Simulation summary

At the GGA-PBEsol level, rhombohedral Be3Zn2SeTe4 [R3m] (under uniaxial strain of -2.25% in the [11-20] direction, other dimensions fixed) (remark: doubtful) shows a static dielectric constant ε0 of 9.5.
According to r²SCAN+D3(BJ)-ATM, tetragonal LiAgSc2S4 [I-4] has a static dielectric constant ε0 of 8.0.
At the GGA-PBEsol level, trigonal CsScCdBr6 [P312] shows a static dielectric constant ε0 of 7.8.
At the GGA-PBEsol level, monoclinic Cd2Br3Cl3 [C2] (pressure: 0.5 GPa) shows a static dielectric constant ε0 of 7.0.